DFT results

* amorphous-Al₂O₃/β-Ga₂O₃(-201) stack, Al atom (bonded to 4 O at 1.75 to 1.87 Å; 2.4 Å from the defect's centre; 0.1 Å into the amorphous Al2O3 from the interface) at an O vacancy with added H (charge +3; 1.6 Å into the amorphous Al2O3 from the interface) in a stack: r2SCAN ΔSCF on HSE06 geometries (remark: atoms' shifts narrowly missed their lab check; one small model of the interface; the glass has partly ordered; includes a wider rearrangement of the stack; atoms move off their sites; the passivant doesn't stay bonded at the defect; the frozen core made Al's shifts 12% off in test molecules) Al 2p CLS vs. mean BE inside defect-free a-Al₂O₃ 0.84 eV
* the reaction TaCl* → Ta* + Cl* on Al-terminated Al3Ta(110) precovered with 2.9 I per nm², 1.4 nm² cell: r2SCAN+rVV10//rev-vdW-DF2 (remark: this method puts whole depositions too far uphill; an adsorbed state may be short-lived) ΔrE for separately adsorbed species 0.19 eV
* monoclinic HfO₂ in P2₁/c, hafnium–oxygen divacancy (VHf–VO), O site in a shell of 3 Hf, mean radius 2.08 Å, charge states +1 and 0 with net moments of 1 μB and 0 μB respectively: DD-r2SCAN (remark: such values missed their lab check) emission bandwidth at 0 K for electron capture by a center of charge +1 0.51 eV
* bare Ir(111) surface, Cl atom (in Cl2MoO; bonded to Mo, and to Ir of the surface) of the adsorbed product of the step MoO2Cl2 → MoOCl2* + O*, θ = 0.98 nm⁻²: r2SCAN ΔSCF on r2SCAN+rVV10 geometries (remark: not checked against measurements; the product may have lower forms) Cl 2p3/2 binding energy shift relative to Cl bonded to Mo in gas-phase MoO₂Cl₂ (work function of the adsorbate-free surface added) -2.35 eV, Cl 2p3/2 BE shift, initial-state part (adsorbate-free surface WF added, reference: Cl bonded to Mo in gas-phase MoO₂Cl₂) 0.75 eV, electronic relaxation part of the work-function-corrected chlorine 2p3/2 XPS shift vs. Cl attached to Mo in MoO₂Cl₂ vapour (Φ of the adsorbate-free surface added) -3.10 eV
* amorphous Ga-Zn oxide (Ga:Zn = 2:1), O atom (neighbours Ga at 1.79 Å (which has 4 O), Ga at 1.88 Å (4 O), Ga at 1.98 Å (3 O); 3.05 Å from the defect) at an O vacancy holding one H (charge -1; as H on metal; the missing O was bonded to 3 Ga; nearest metals Ga at 1.5 Å, Ga at 1.7 Å, Ga at 2.1 Å, Zn at 3.6 Å and Ga at 3.6 Å): LAK ΔSCF on r2SCAN geometries (remark: not checked against measurements; a learned potential made the glass; metals trap two of the electrons; without the cell's charged background, about 0.2 eV higher per unit of positive charge) ΔEB(O 1s) with respect to the pristine-film O average -0.16 eV
* H₂ on Si-terminated tetragonal WSi₂(112) with 9.6 preadsorbed H atoms per nm², slab cell with a surface area of 1.24 nm²: rev-vdW-DF2 adsorbate net charge from Bader charge analysis -0.01 e, ΔWF on adsorption -0.01 eV, highest harmonic vibrational frequency of the adsorbate 4262 cm-1
* orthorhombic (Pca2_1) Hf₀.₅Zr₀.₅O₂(001) ferroelectric capacitor with Mo(110) electrodes at zero bias, 8 cation planes thick, ordered alloy, bcc Mo strained to the film, abrupt single-domain model, polarization referenced to cubic fluorite, at the top interface all outermost cations replaced by Ta and 1/2 O added per outermost cation, P pointing away from the top interface: r2SCAN+rVV10 (remark: not checked against measurements) top-interface n-type SBH change from its stoichiometric value 0.56 eV
* otherwise bare Si(001)-2×1, reaction Br* + H* → HBr(g) (recombinative desorption) at facing atoms of two dimer rows (Si-Br and Ge-H), A_cell = 2.36 nm²: r2SCAN+rVV10 (remark: a state with two lone dangling bonds may have a lower, spin-polarized form) ΔZPE of the reaction to the separated products -0.08 eV